Q: What does PET-OMat-S (machine-learned potential) give for A15 W ((001) in-plane biaxial strain of +1.5%)?
A: The E<sub>strain</sub> is 14.07 meV per atom and the mean in-plane normal stress in the tension-positive convention is 8.935 GPa.

Q: What does r2SCAN meta-GGA give for AgLuFr<sub>2</sub>I<sub>2</sub>Br<sub>4</sub> in I4/mmm?
A: The relative permittivity ε<sub>r</sub> (electronic contribution, averaged over directions) is 3.609, the long-wavelength refractive index n<sub>∞</sub> averaged over polarisation directions is 1.900 and the birefringence (n<sub>e</sub> − n<sub>o</sub>) is 0.085.